Calculated properties

Crystal; Symmetry; System; Theory; Remark; Result
Ta3Mo3N4 (tantalum molybdenum nitride); P4mm; -; vdW-DF; -; DOS near EF (about ±0.2 eV) 0.309 states/eV per atom
Pt3Cu3Al2; R-3m; on the lattice of Ag3Cu3Al2; PBE; -; DOS near EF (about ±0.2 eV) 0.378 states/eV per atom
Pt4Si3Ge; Pm; +1.5% biaxial strain in the (001) plane; PBE; -; "DOS near EF (about ±0.2 eV) 0.254 states/eV per atom; elastic strain energy 4.925 meV/atom; average in-plane normal stress (+ tensile, − compressive) 3.314 GPa"
rocksalt LaAs; -; uniaxial strain ∥ [111]: +1%, transverse dimensions constant; revPBE+D3(BJ); doubtful; DOS near EF (about ±0.2 eV) 0.112 states/eV per atom
ordered W0.25Mo0.75N; P2/m; (010)-plane biaxial strain: -1.2%; r2SCAN; -; "DOS near EF (about ±0.2 eV) 0.416 states/eV per atom; elastic strain energy 6.973 meV/atom; average in-plane normal stress (+ tensile, − compressive) -9.624 GPa"
Si5C4Ge; R3m; at 8 GPa; PBEsol; -; DOS near EF (about ±0.2 eV) 0.124 states/eV per atom
CuAl2; I4/mmm; -; rVV10; -; "DOS near EF (about ±0.2 eV) 0.348 states/eV per atom; Fermi velocity averaged over the Fermi surface 11.38 10⁵ m/s"
NiAs-type NbS; -; (0001)-plane biaxial strain: +3%, cell clamped out of plane; PBEsol; -; "DOS near EF (about ±0.2 eV) 0.693 states/eV per atom; Fermi velocity averaged over the Fermi surface 5.021 10⁵ m/s; elastic strain energy 32.28 meV/atom; average in-plane normal stress (+ tensile, − compressive) 10.84 GPa"
fluorite-type CoSi2; Fm-3m; -; rSCAN; -; "DOS near EF (about ±0.2 eV) 0.321 states/eV per atom; Fermi velocity averaged over the Fermi surface 7.907 10⁵ m/s"
NbWO4 (niobium tungsten oxide); Cmmm; -; PBEsol; -; DOS near EF (about ±0.2 eV) 0.474 states/eV per atom
Na6GeTe; Pmmm; -; PBE; -; DOS near EF (about ±0.2 eV) 0.271 states/eV per atom
YBi intermetallic; Fm-3m; at the lattice parameters of YSb; LAK; -; DOS near EF (about ±0.2 eV) 0.126 states/eV per atom
AuIn; Cmmm; at 6 GPa; PBE+D3(BJ); -; DOS near EF (about ±0.2 eV) 0.259 states/eV per atom
NaSb (sodium antimonide); P4/mmm; (001)-plane biaxial strain: -1%; PBEsol; -; "DOS near EF (about ±0.2 eV) 0.289 states/eV per atom; Fermi velocity averaged over the Fermi surface 12.02 10⁵ m/s; elastic strain energy 2.133 meV/atom; average in-plane normal stress (+ tensile, − compressive) -1.088 GPa"
B2 CoAl; -; at 5 gigapascals; revPBE; -; "DOS near EF (about ±0.2 eV) 0.436 states/eV per atom; Fermi velocity averaged over the Fermi surface 3.105 10⁵ m/s"
ordered Sn0.25Si0.25Ge0.5; R3m; -1.2% uniaxial deformation along [0001]; r2SCAN; -; DOS near EF (about ±0.2 eV) 0.028 states/eV per atom